gas-phase dissociation Nb(O)H(OiPr)2 → NbO(OiPr)2 + H | B2GP-PLYP-D3(BJ)//ωB97X-D3(BJ) (remark: not checked against measurements) | bond strength (BDE, 0 K) 3.14 eV
free-standing wurtzite (P6_3mc) ZnO(0001) slab with 7 cation layers, 2×2 cell, with 2 × (OH⁻ added on the positive face and H⁺ added on the negative face), doped with 1 Be for Zn per 36 Å² cell, dopants in the outermost cation layer at the polarization's negative face | r²SCAN+rVV10 (remark: not checked against measurements) | solution energy (taking up wurtzite BeO and giving off wurtzite ZnO) 0.378 eV per Be